{"compound": "Ti₄PtNi₃Si₄", "space_group": "Pm, No. 6", "method": "MACE-MPA-0 (machine-learned potential)", "formation energy [eV/atom]": -0.89}
{"compound": "ordered Sn₀.₂₅Ge₀.₇₅Se₀.₅Te₀.₅", "space_group": "C2/m, No. 12", "method": "LAK", "remark": "doubtful: it includes the strain energy of another functional's geometry", "formation energy [eV/atom]": 0.06}
{"compound": "ordered In₀.₅Ga₀.₅Se₀.₅Te₀.₅", "space_group": "P6̄m2, No. 187", "method": "PBE+D3(BJ)", "a-axis lattice constant [Å]": 4.049, "lattice parameter c [Å]": 16.69, "theoretical density [g/cc]": 5.482, "average nearest-neighbor distance [Å]": 2.611}
{"compound": "brookite TiO2", "space_group": "Pbca", "system": "+1.6% biaxial strain in the (010) plane", "method": "DFT-PBE", "calculated lowest direct bandgap [eV]": 2.408, "experiment": "unstrained TiO2 (brookite, Pbca): band gap = 3.0 eV"}
{"compound": "CuAu-ordered Ga₀.₅Al₀.₅N", "space_group": "P4̄m2, No. 115", "system": "-2% [001] uniaxial strain", "method": "GW (G0W0 from PBE)", "calculated E_g [eV]": 4.40}
{"compound": "InBNSb", "space_group": "R3m, No. 160", "method": "PBE+D4", "electronic DOS in a window of about ±0.2 eV centered on the Fermi energy [states/eV per atom]": 0.126}
{"compound": "famatinite Cu3SbS4", "space_group": "I-42m", "method": "TPSS", "electronic DOS in a window of about ±0.2 eV centered on the Fermi energy [states/eV per atom]": 0.175}
{"compound": "In₂Al₅", "space_group": "R3̄m, No. 166", "system": "+2.4% [112̄0] uniaxial strain", "method": "PET-OMAD-S (machine-learned potential)", "total energy per atom referenced to zero strain [meV per atom]": 0.997, "axial stress under uniaxial loading (tensile positive) [GPa]": 0.688}
{"compound": "Ru₃Rh", "space_group": "Pm3̄m, No. 221", "system": "(110) in-plane biaxial strain of +1%", "method": "DFT-PBE", "electronic DOS in a window of about ±0.2 eV centered on the Fermi energy [states/eV per atom]": 1.042, "average band velocity magnitude at E_F [10⁵ m/s]": 5.858, "total energy per atom referenced to zero strain [meV per atom]": 5.635, "average of the two in-plane principal stresses (tension taken as positive) [GPa]": 6.259}
{"compound": "GaAl2As3", "space_group": "P3m1", "method": "DFT (LDA)", "mean atomic volume [Å^3/atom]": 22.4}
{"compound": "W3ReSe8", "space_group": "P-6m2", "system": "+1.6% uniaxial strain along [11-20]", "method": "PBE+D3(BJ)", "mean atomic volume [Å^3/atom]": 19.9}
{"compound": "CdZnS2", "space_group": "P-4m2", "system": "+0.5% biaxial strain in the (110) plane", "method": "RPBE", "mean atomic volume [Å^3/atom]": 24.3}
{"compound": "In2Ga2P2SbAs", "space_group": "Pmm2", "method": "PBE+D3(BJ)", "remark": "doubtful: it includes the strain energy of another functional's geometry", "formation energy [eV/atom]": -0.18}
{"compound": "SnGeSb₂Te₅", "space_group": "P1, No. 1", "system": "ordering with P1 symmetry, 44% of pairs unlike", "method": "DFT-PBEsol", "formation energy [eV/atom]": -0.10}
{"compound": "MnCoAlSi", "space_group": "F4̄3m, No. 216", "system": "+0.75% [111] uniaxial strain", "method": "vdW-DF-C09", "average band velocity magnitude at E_F [10⁵ m/s]": 3.062, "total energy per atom referenced to zero strain [meV per atom]": 0.698, "axial stress under uniaxial loading (tensile positive) [GPa]": 2.447}
{"compound": "GaAl₂B₃Sb₆", "space_group": "P3m1, No. 156", "method": "DFT (r2SCAN)", "remark": "doubtful: the result may have an error that comes from the set-up or the analysis", "Sb-site bond distance averaged over the first neighbor shell [Å]": 2.460}
{"compound": "RhNi₅Al₆", "space_group": "P4/mmm, No. 123", "method": "DFT-PBEsol", "electronic DOS in a window of about ±0.4 eV centered on the Fermi energy [states/eV per atom]": 0.406}
{"compound": "rhombohedral BaTiO₃", "space_group": "R3m, No. 160", "system": "at p = 12 GPa", "method": "GW (G0W0 from LDA)", "calculated lowest direct bandgap [eV]": 3.680, "experiment": "BaTiO3 (P4mm) at ambient pressure: smallest direct gap = 3.05 eV (298 K, optical absorption)"}
{"compound": "GaB12C2", "space_group": "R-3m", "method": "PET-OMAD-S (machine-learned potential)", "bulk modulus K [GPa]": 196}
{"compound": "ordered Sc₀.₅Al₀.₅N", "space_group": "C2/m, No. 12", "system": "(010) in-plane biaxial strain of +1.6%", "method": "DFT-PBEsol", "mean atomic volume [Å^3/atom]": 10.1}
{"compound": "Ta₅Ge₃", "space_group": "I4/mcm, No. 140", "system": "+1% [110] uniaxial strain", "method": "DFT-PBE", "a-axis lattice constant [Å]": 6.690, "lattice parameter c [Å]": 12.06, "theoretical density [g/cc]": 13.81, "average nearest-neighbor distance [Å]": 2.651, "minimum distance from Ge to its nearest neighbors [Å]": 2.578, "first-shell Ge bond distance (max.) [Å]": 3.016, "experiment": "unstrained Ta5Ge3 (α, I4/mcm): a = 6.599, c = 12.01 Å"}
{"compound": "Hf3Al3C5", "space_group": "P63/mmc", "system": "-1% biaxial strain in the (0001) plane", "method": "CHGNet 0.3.0 (machine-learned potential)", "total energy per atom referenced to zero strain [meV per atom]": 2.324, "average of the two in-plane principal stresses (tension taken as positive) [GPa]": -2.936}
{"compound": "ScInN2", "space_group": "P4/mmm", "system": "+1% uniaxial strain along [110]", "method": "PET-MAD-S 1.6 (machine-learned potential)", "remark": "without LO-TO splitting", "highest phonon wavenumber at q = 0 (without LO–TO splitting) [1/cm]": 523}
{"compound": "KSrI3", "space_group": "P4/mbm", "method": "DFT-PBE", "calculated E_g [eV]": 3.47}
{"compound": "Ge2SbScTe5", "space_group": "P3m1", "method": "DFT (LDA)", "formation energy [eV/atom]": -0.41}
{"compound": "cubic perovskite CsCaBr₃", "method": "DFT (r2SCAN)", "temperature of fusion (T_fus) [K]": 941.0, "experiment": "melting point = 821 °C, or 1094 K (congruent, differential thermal analysis)"}
{"compound": "vacancy-ordered double perovskite Cs₂SnCl₆", "system": "at p = 2 GPa", "method": "HSE06@PBE", "calculated lowest direct bandgap [eV]": 3.849, "experiment": "Cs2SnCl6 (vacancy-ordered double perovskite, Fm-3m) at ambient pressure: band gap = 3.9 eV"}
{"compound": "ScGe₂SbS₅", "system": "sheet", "method": "hybrid DFT (HSE06)", "remark": "doubtful", "conduction band minimum below the vacuum level [eV]": 5.42}
{"compound": "α-quartz BeF₂", "system": "under +2.25% shear between [112̄0] and [0001]", "method": "DFT-PBE", "CBM effective mass [m₀]": 0.67}
{"compound": "CdI2-type HfS₂", "system": "+2% [11̄00] uniaxial strain, lateral dimensions fixed", "method": "DFT (LDA)", "orientationally averaged effective hole mass (harmonic average) [m₀]": 0.649}
{"compound": "NaAuTe", "space_group": "P63/mmc", "system": "+1% uniaxial strain along [0001], other dimensions held", "method": "vdW-DF", "lowest q = 0 optical phonon frequency ν_opt (minus sign if imaginary) [1/cm]": -41.42}
{"compound": "InAl₂As₃", "space_group": "P3m1, No. 156", "system": "(0001) in-plane biaxial strain of -2%", "method": "DFT-PBEsol", "total energy per atom referenced to zero strain [meV per atom]": 9.222, "average of the two in-plane principal stresses (tension taken as positive) [GPa]": -3.003}